LAK on r2SCAN geometries predicts that an H atom (neighbours Ga at 1.56 Å (which has 3 O); nearest O at 2.77 and 2.97 Å) at an O vacancy holding one H (charge 0; as H on metal; the missing O was bonded to 1 Ga and 2 Zn; nearest metals Ga at 1.7 Å, Zn at 2.8 Å, Zn at 2.8 Å, In at 3.0 Å and In at 3.6 Å) in low-density amorphous InGaZnO4 (4.75 g/cm³) (remark: not checked against measurements; a learned potential made the glass; this form is never the stable one in HSE06) has a ¹H isotropic hyperfine parameter a of 21.4 MHz, a ¹H hyperfine coupling tensor principal component (smallest in magnitude) of 18.9 MHz, a ¹H hyperfine coupling tensor principal component (intermediate in magnitude) of 19.4 MHz and a largest-magnitude principal value of the ¹H hyperfine tensor of 25.7 MHz.